Simulation summary

[WC] (110)-oriented chalcopyrite CuBSe2 surface, 5.6 Å film (remark: doubtful: it includes the strain energy of another functional's geometry): γ_surf = 0.41 J/m2
[DFT (PBEsol)] Cr5MnSi2 (space group P-4m2), neutral Mn vacancy, 32-atom cell, from the pure elements: formation energy = 2.42 eV